HSE predicts that C on Sn's site in Ba3Sn2 (P43212) has an ε(1+/0) − E_v of 0.30 eV and an E_c − ε(1+/0) of 0.45 eV.
PBE0 gives Li on Ga's site next to a vacancy of O in beta-Ga2O3 (C2/m) an ε(2+/1+) − E_v of 1.01 eV, an ε(1+/0) − E_v of 1.35 eV and an ε(0/2−) − E_v of 3.94 eV.
HSE predicts that a complex of Hf on the Al site and N on the O site in theta-alumina (remark: the host may rearrange around Hf_Al–N_O(+3)) has an ε(3+/2+) − E_v of 0.07 eV and an E_c − ε(3+/2+) of 6.50 eV.
r2SCAN with HSE06 band edges predicts that Al on the Mg site in columbite magnesium niobate (remark: further charges may be stable) has an ε(1+/0) − E_v of 4.29 eV and an E_c − ε(1+/0) of 0.91 eV.